Computed values

At the r2SCAN level, an Auᵢ center in monoclinic AlAu (space group P2₁/m) (cell with β = 92°) (remark: this method missed its lab check on diffusion in compounds) shows an activation energy of diffusion, formation plus migration (across (001), stoichiometric crystal at 300 °C) of 2.88 eV.
At the RPBE level, the Ti vacancy on Si/Ti-terminated C49 TiSi2(001) (ideal cut) (remark: the same calculation in r2SCAN missed its lab check on pure metals' adatoms; a lower path may exist; a lower form of the defect may exist; may not be converged with the cell's size; uses lower magnetic states in which it wasn't relaxed; this ideal face wouldn't be stable in equilibrium) shows an activation energy of diffusion, formation plus migration (along [100], stoichiometric crystal at 300 °C) of 2.75 eV.